Calculated properties

Crystal, Space group, Case, expt., Theory, Remark, Result
CrAl, #129, -, -, v2-sregTM, -, DOS within ~0.4 eV of E_F 0.548 states/eV per atom
BaAu3Si, #107, "(100) surface plane, thickness t = 4.7 Å", -, PET-OMat-S (machine-learned potential), -, surface energy σ 0.55 J m-2
CrPdAs, #62, "(010) surface plane, thickness t = 3.8 Å", -, r2SCAN, -, work function Φ 4.64 eV
Ta3MoZn8, #156, "copper dopant on a zinc site (site 1 of 4), substitution level 1/24", -, HSE06, -, ΔE_sub 0.31 eV
Sc2GeTe4, I-4m2, "(100) surface, 8.7 Å film", -, HSEsol, -, calculated VBM–CBM gap 1.15 eV
Fe4Pt2Pd3, C2/m, "(001) surface, 15.3 Å film", -, HSE06, -, calculated VBM–CBM gap 0.00 eV
paramontroseite vanadium(IV) oxide, #62, "silicon dopant on a vanadium site, substitution level 1/8", -, r2SCAN, -, a-axis length 9.187 Å; b 2.825 Å; lattice parameter c 4.767 Å; avg. dopant–NN distance (6 neighbors) 1.796 Å; relative change in volume per atom -2.276 %
vanadium(IV) selenide (VSe2), #194, "freestanding sheet, 1L", -, r2SCAN+D3(BJ), -, net spin moment 0.36 μB/atom
NaLuSe2, #166, "(11-20) surface plane, thickness t = 6.0 Å", -, sX-LDA, -, electron affinity 3.15 eV
tungstia (WO3), #60, "tellurium dopant on a tungsten site, substitution level 1/8", undoped WO3 (P21/c): band gap = 2.8 eV (approximate), WC, "doubtful: the cells may differ in a second way, such as a distortion that only some of them made, so their differences needn't come from the stated change", calculated widest gap in the density of states around E_F 1.484 eV; calculated E_LUMO − E_HOMO 1.484 eV
Nb8Fe, #69, "(010) surface plane, thickness t = 14.5 Å", -, HISS, -, work function Φ 3.90 eV
YScAl2N4, #10, "tin dopant on a scandium site, substitution level 1/4", -, PBEsol, -, ΔE_sub 5.18 eV
Ti4Si2CN, #164, "gallium dopant on a silicon site, substitution level 1/8", -, r2SCAN, -, ΔE_sub -0.06 eV
BaAg, -, "slab cut parallel to the (010) plane, thickness: approx. 10 Å", -, PBEsol, -, DOS within ~0.2 eV of E_F 0.723 states/eV per atom
In5N2PAs2, #8, "tin dopant on an arsenic site, substitution level 1/6", -, PBEsol, -, ΔE_sub 1.27 eV
Rb2CdNiF6, #225, -, -, MACE-MPA-0 (machine-learned potential), not the ground state, modulus of rigidity (Hill average) 30.73 GPa; E_VRH 77.69 GPa; stiffness matrix element C11 101.6 GPa; stiffness matrix element C12 31.46 GPa; stiffness matrix element C44 28.14 GPa; polycrystalline Poisson's ratio ν (Hill average) 0.264